1. a single Ir adatom on Au(111) under 1.5% of biaxial tension: transition-state theory on PBEsol with r2SCAN+rVV10's prefactor (remark: not checked against measurements; functionals disagree on its spin; the prefactor is assumed, and may be tenfold off) rate per path of exchange with a surface atom (25 °C) 1.2 s⁻¹, rate per path of exchange with a surface atom (100 °C) 350 s⁻¹, rate per path of exchange with a surface atom (250 °C) 240000 s⁻¹, rate per path of exchange with a surface atom (400 °C) 8.7e+06 s⁻¹
2. reaction HI* → H* + I* on Ru(0001) precovered with 3.1 Me-amd per nm², 1.59 nm² cell, Me-amd: N,N'-dimethylacetamidinate: harmonic transition-state theory on RPBE//rev-vdW-DF2 (remark: the saddle is mainly another motion than the bond's breaking) log10 of the backward rate constant in s⁻¹ (300 °C, per site at unit coverages) -11.6